Simulation summary

Within GGA-PBE, Ni3PtGeSi3 [Pm] is found to have a mean bond length at the Pt site for 10-fold coordination of 2.608 Å and a mean bond length at the Ni site for 10-fold coordination of 2.560 Å.
Within GGA-PBEsol, Ni3PtSi4 [Pm, monoclinic] is found to have a mean bond length at the Pt site for 10-fold coordination of 2.565 Å.
Pt3NiGeSi3 [Pm, monoclinic] was studied in GGA-PBE, where its mean bond length at the Pt site for 10-fold coordination equals 2.683 Å and its mean bond length at the Ni site for 10-fold coordination equals 2.632 Å.
Within GGA-PBE, ordered PtGe0.25Si0.75 [Pm, monoclinic] is found to have a mean bond length at the Pt site for 10-fold coordination of 2.719 Å.
Within GGA-PBE, Ni2PtPdIr4Si8 [Cm, monoclinic] is found to have a mean bond length at the Pt site for 10-fold coordination of 2.648 Å and a mean bond length at the Pd site for 10-fold coordination of 2.645 Å.